Crystal & Symmetry & System & Method & Remark & Result \\
\hline
diffusion of the pair of substitutional S and a vacancy on Ni sites along the coincidence interface of NiAl(110) with Ru(0001) & - & matched at 8:15 surface cells, rotated by 30°, Ru strained by -0.2% and -2.2% & RPBE & the same calculation in r2SCAN missed its lab check; an idealized interface; a path might leave an antisite behind; may depend on the cell's width; a lower path may exist & activation energy for migration along [1-10] 2.64 eV; lowest-direction migration energy relative to bulk 0.17 eV; migration barrier in the easiest direction minus the bulk's, plus the segregation energy -1.93 eV \\
monoclinic zirconium dioxide & - & Si–Si defect pair (Si_Zr–Si_Zr), charge +1, spin 1/2, about C1 symmetry, nucleus: Zr with 7 O at 2.04 to 2.37 Å, 2.16 Å from the atom with the most spin & DFT-HSE06 & the isotropic part is numerically unsure by about 3 MHz; the isotropic part lacks core polarization & smallest-magnitude principal value of the ⁹¹Zr hyperfine tensor 8.13 MHz; intermediate-magnitude principal value of the ⁹¹Zr hyperfine tensor 8.94 MHz; largest-magnitude principal value of the ⁹¹Zr hyperfine tensor 9.74 MHz \\
solid Ga2(tBu)4(CH5N2)2 (CH5N2 has SMILES C[N-]N) & - & molecular crystal, space group P21/c, 2 formula units per primitive cell, hypothetical packing copied from the Al analogue, an ordered model of a disordered crystal & rev-vdW-DF2 & - & average gallium–nitrogen bond length 2.031 Å; average gallium–carbon bond length 2.030 Å; shortest intermolecular d(H···H) 2.27 Å; shortest C···H contact between neighbouring molecules 2.85 Å; shortest intermolecular d(C···C) 3.47 Å \\
pristine (110) face of NiAl & - & ordered monolayer of the carboxylic acid C13H26O2 (R-COOH → RCOO* + ½ H2, R = dodecyl), 3.46 molecules per nm², 2 per cell & optB88-vdW on rev-vdW-DF2 geometries & not checked against measurements; noisy by about 0.05 eV & Φ_bare 4.88 eV \\
an N dangling bond (backed by two Si) near the interface of Si2N2O on Si(001) & - & 0.9 Å into the amorphous Si2N2O from interface 1, total charge +1, reaction: N-H → bare N + H in a nearby bond & DFT-HSE06 & one path at one site in one model; the atom ends bonded to another, not bare; an end point may not be fully relaxed; not checked against measurements & reverse energy barrier 0.58 eV \\
non-crystalline TiSi2O6 & - & reaction Si-O + H2O → Si-OH + H-O of one molecule with one Si-O bond, lowest found in a search over such bonds & PBE0-D3(BJ) on r2SCAN+rVV10 geometries & barely checked against measurements; a learned potential made the glass; probably about 0.2 eV too low, to judge by coupled cluster on molecules; the search is unsure in glasses with a metal; the attacked bond doesn't fully break & reaction barrier measured from the free molecule and the empty glass -0.02 eV \\
niobium & Im-3m & unsupported 1.17-nm-thick nanosheet with (110) faces, made, 5 atomic layers, with 6.4 N atoms/nm² adsorbed in an ordered layer on the top face, 300 K, current along [1-1-1] & PBEsol on rescaled r2SCAN geometries & not checked against measurements; functionals differ widely on its moments & width-normalised ballistic conductance for a chemical potential shift of -0.2 eV 16.1 G₀/nm; width-normalised ballistic conductance for a chemical potential shift of -0.1 eV 16.7 G₀/nm; width-normalised ballistic conductance for a chemical potential shift of +0.1 eV 15.5 G₀/nm; width-normalised ballistic conductance for a chemical potential shift of +0.2 eV 15.1 G₀/nm \\
ligand-exchange intermediate for Hf(CH3)Cl3(g) + Al(CH3)3(g) → Hf(CH3)2Cl2(g) + Al(CH3)2Cl(g) & - & singlet, with both the old and the new bonds & ωB97X-D3(BJ) & - & Al-Cl internuclear distance for the bond formed in going from reactants to products 2.26 Å; Mayer bond order of the Al–Cl bond formed in the reaction 0.68 \\
O at the Σ9 symmetric tilt GB in bcc W with boundary plane (114) and tilt axis [1-10] & - & 1.17 solute atoms per nm² & RPBE & the same calculation in r2SCAN missed its lab check & minimum segregation energy over all sites, relative to the most stable bulk W site (negative if bound) -2.84 eV \\
H loss from adsorbed HCOOH to give COOH* and H* on Rh(111) after preadsorption of 1.9 C5H5 per nm² & - & 1.57 nm² cell & rev-vdW-DF2 & this method missed its lab check on clean surfaces' barriers & reverse activation energy relative to the separately adsorbed products 1.14 eV \\
zinc-blende gallium phosphide & - & Nb-for-Ga substitution & r2SCAN with HSE06 band edges & such peaks were too low in GaN & vertical emission energy for radiative electron capture by the +1 state 1.55 eV \\
disilicon dinitride oxide & - & primary knock-on silicon atom, sinoite structure, axes c < b < a, bonded to 3 N and 1 O, 200-atom cell at 0 K, kicked about 3° off the line of one of its bonds, away from that neighbour, 68° from pointing at a bonded neighbour, 81° from the c axis, on a line that passes 1.6 Å from the N atom 0.7 Å ahead, one trajectory after a recoil of 42.8 eV & DFT-r2SCAN & not checked against measurements & total formation energy of the relaxed residual defects 20.83 eV \\
bixbyite yttria & - & Zn-for-Y substitution, charge -2, spin 1/2, on the Y site with 6 O at a mean 2.28 Å, about C1 symmetry, nucleus: Y with 6 O at 2.25 to 2.36 Å, 3.15 Å from the atom with the most spin & PBEsol on HSE06 geometries & this charge is never the stable one & local spin population from Voronoi analysis 0.069 electrons \\
F-adsorbed Au(100) (θ = 11.9 F/nm², initially adsorbate-free surface) & - & 1.34 nm² cell & r2SCAN+rVV10 & a rebuilt layer, which a real surface needn't reach & mean net atomic charge (Bader) before modification, surface Au that gains 1 added F neighbors -0.04 e; q_Au from Bader analysis, averaged over surface Au with 1 bonded added F, after modification 0.27 e; mean interatomic distance, prior to modification, along the Au–Au back bonds that stay intact, for surface Au binding 1 added F 2.891 Å; average length of the unbroken Au–Au back bonds after surface modification, for surface Au atoms with 1 added F attached 2.882 Å \\
SiOₓ glass (x = 1.5, simulated as Si44O66) & - & one Ar atom, at one cell's bottleneck, in a ring of 6 Si and 6 O atoms, centred 1.95 Å from the nearest atom of the undisturbed glass, closest contact Ar to O 2.48 Å & rev-vdW-DF2 on r2SCAN+rVV10 geometries & not checked against measurements; the glass is a bond-switching model & permeation barrier (highest point on the lowest-barrier path through the glass, relative to the free gas) 2.13 eV; diffusion activation energy ED (maximum along the most favourable pathway through the glass, measured from the most stable site) 2.42 eV \\
amorphous In-Ga-Zn oxide (In:Ga:Zn = 1:4:1) & - & O atom (bonded to 1 In and 2 Ga at 1.83 to 2.35 Å), defect-free, quenched sample 5 & r2SCAN with semicore states & such values missed their lab check; a learned potential made the glass; the sign means little, as η is near 1 & ¹⁷O quadrupole coupling C_Q (eQV_zz/h) -4.50 MHz \\
Mo3Al & Pm-3n & bound P–vacancy pair, with the vacancy on the Al site,, P next to 12 Mo, including the vacancy's formation, P taken from P2 gas, removed Al referred to the pure element & DFT-r2SCAN & not checked against measurements & solution energy without ZPE correction -0.78 eV; heat of solution with zero-point correction -0.76 eV \\
the gas-phase dissociative ionization e⁻ + ScCp2Br → ScCpBr + Cp⁺ + 2 e⁻ & - & - & ωB97M-V//ωB97X-D3(BJ) & not checked against measurements & 0 K thermochemical threshold energy 12.40 eV \\
amorphous In-Ga-Zn oxide (In:Ga:Zn = 5:1:6) & - & O atom (bonded to 1 In and 3 Zn; 3.27 Å from the defect) at interstitial H (charge -1; as H on metal; nearest metals Zn at 1.6 Å, In at 2.0 Å, In at 3.3 Å, In at 3.3 Å and Zn at 3.4 Å) & LAK on r2SCAN geometries & such values missed their lab check; a learned potential made the glass; usually not the lowest form at this charge & ¹⁷O quadrupole coupling C_Q (eQV_zz/h) 2.01 MHz \\
SnO2 (P42/mnm) with Se on 1.04% of the O sites (5.7×10²⁰ cm⁻³) & - & periodic array of neutral dopants, at the undoped r2SCAN lattice, site symmetry m, no spin-orbit coupling & LAK on r2SCAN geometries & not checked against measurements; another form is close in energy, and other methods may prefer it & theoretical mean energy of the second-lowest Se p level in the gap (above the valence band edge) 0.63 eV; theoretical bottom of the second-lowest Se p level in the gap (above the valence band edge) 0.63 eV; theoretical top of the second-lowest Se p level in the gap (above the valence band edge) 0.65 eV; filling of the second-lowest Se p level in the gap 100 %; share on Se of the second-lowest Se p level in the gap 46 % \\
the reaction RhCl3* → RhCl2* + Cl* on Si-terminated MnP-type RhSi(011) (axes b < a < c) precovered with 12.6 Si per nm² & - & 1.58 nm² cell & RPBE//rev-vdW-DF2 & the surface itself rearranges; the layer rearranges into a higher form than its reference, and a lower one may exist; it may split as it lands; the search may have missed a lower arrangement of the layer; only an estimate, as no saddle converged & intrinsic activation energy of the surface step, from the adsorbed reactant 0.45 eV \\
HZO & Pc & Y–vacancy defect pair (Y_Zr–v_O), on the O site with 1 Hf + 2 Zr neighbours at a mean 2.11 Å, net spin 0 μB at charge +1 and 1 μB at charge 0 & HISS & such barriers missed their lab check, and real ones can be far lower & classical activation energy for electron capture at charge +1, from the CC diagram 0.11 eV; nonradiative electron capture barrier in the Marcus approximation, charge state +1 before capture 0.10 eV \\
titanium disilicide & Fddd & C54 structure, axes b < a < c, in uniaxial strain normal to (010), lateral lattice held & DFT-PBEsol & past the first instability in r2SCAN & true stress at 18% tensile strain 30.1 GPa; true stress at 21% tensile strain 30.2 GPa; true stress at 24% tensile strain 29.6 GPa; true stress at 27% tensile strain 28.8 GPa \\
dissociation of adsorbed SiH2Br2 into adsorbed SiHBr2 and adsorbed H on the Si-terminated (021) surface of ZrSi2 (c < a < b setting) & - & - & optB88-vdW//rev-vdW-DF2 & the same calculation in rev-vdW-DF2 missed its lab check & intrinsic activation energy of the surface step, from the adsorbed reactant 0.17 eV; apparent activation energy relative to the gas-phase reactant -0.41 eV \\
clean Mo(110) & - & surface Mo atom (bonded to 10 Mo, and to O and N of the adsorbate; 0.1 Å above the adsorbate-free surface's top heavy atom) beside intact adsorbed Co(CO)3(NO), coverage 0.89 per nm² & RPBE ΔSCF on r2SCAN+rVV10 geometries & its lab check passed, but had no case like this & BE(Mo 3d5/2) relative to the Fermi edge with single-line experimental calibration 227.93 eV; Mo 3d5/2 binding energy shift relative to the substrate peak 0.03 eV \\
clean Ir(111) & - & O atom (in C3NiO3; bonded to C; O-C 1.14 Å) of the adsorbed product of the step Ni(CO)4 → Ni(CO)3* + CO*, coverage 0.98 per nm² & r2SCAN ΔSCF on r2SCAN+rVV10 geometries & not checked against measurements; the product may have lower forms; a charge-transfer final state, so the main line may lie higher & O 1s BE shift (after adding the work function of the surface without adsorbates, reference: O attached to C in Ni(CO)4 vapor) -2.23 eV; electronic relaxation part of the work-function-corrected oxygen 1s XPS shift vs. O attached to C in Ni(CO)4 vapour (Φ of the adsorbate-free surface added) -2.59 eV \\
rutile titanium dioxide & - & Mo-for-Ti substitution, net spin 1 μB at charge +1 and 2 μB at charge 0 & r2SCAN + one-dimensional multiphonon theory with HSE06 coupling & depends on the cell's size; the host also self-traps holes; depends on where the coupling is taken; such values missed their lab check badly, and real capture can be far faster & direct MPE hole capture cross section at 300 K (initial charge 0) 4.6e-20 cm² \\
pristine (110) face of RuAl & - & ordered monolayer of the carboxylic acid C8H8O2 (R-COOH → RCOO* + ½ H2, R = benzyl) & rev-vdW-DF2 & this kind of calculation missed its lab check; r2SCAN+rVV10's magnetism here may be an artefact; at one density or more, a ring has leant over, and binds through its carbons & energetically most favourable coverage on a per-molecule basis, of 3.19 and 3.99 3.19 molecules/nm² \\
beta-silicon nitride & - & Hf–Hf defect pair (Hf_Si–Hf_Si), charge -1, spin 1/2, about C1 symmetry, nucleus: Si with 4 N at 1.67 to 1.76 Å, 2.99 Å from the atom with the most spin & DD-PBE0 on HSE06 geometries & - & local spin population from Voronoi analysis 0.007 electrons \\
gaseous LuOF & - & name: fluorooxolutetium & binary-encounter-Bethe (BEB) theory on G0W0 levels//ωB97X-D3(BJ) & not checked against measurements & electron-impact total ionization cross section (TICS) at 70 eV 7.98 Å²; electron-impact total ionization cross section (TICS) at 100 eV 8.28 Å²; electron-impact total ionization cross section (TICS) at 200 eV 7.52 Å²; electron-impact total ionization cross section (TICS) at 500 eV 5.26 Å²; electron-impact total ionization cross section (TICS) at 1000 eV 3.57 Å² \\
heavily doped InGaZnO4 (R3m) in which 1.4×10²¹ rhenium atoms per cm³ replace 11.1% of the zinc atoms & - & crystal with Ga and Zn in separate layers, periodic array of neutral dopants, at the undoped r2SCAN lattice, site symmetry 1, no spin-orbit coupling & LAK on r2SCAN geometries & not checked against measurements; another form is close in energy, and other methods may prefer it & theoretical impurity-band centre of the third-lowest majority-spin in-gap band, measured from the valence-band maximum 1.86 eV; theoretical bottom of the third-lowest majority-spin impurity band in the gap (above the valence band edge) 1.66 eV; theoretical top of the third-lowest majority-spin impurity band in the gap (above the valence band edge) 1.89 eV; fractional occupation of the third-lowest majority-spin gap-state band 100 %; share on Re of the third-lowest majority-spin impurity band in the gap 54 %; share on Re's neighbors of the third-lowest majority-spin impurity band in the gap 26 % \\
a-SiBCN (8 at.% H, Si28B24N54C8H10 supercell) & - & reaction B-C + HBr → B-Br + H-C of one molecule with one B-C bond, mean over 3 typical bonds & r2SCAN+rVV10 & this method missed its lab check on reaction energies; the glass is a bond-switching model; this glass's gap and easiest reactions may be those of defects; many such bonds gave no path & ΔE_rxn (vs. free molecule + empty glass, negative = favourable) 0.54 eV \\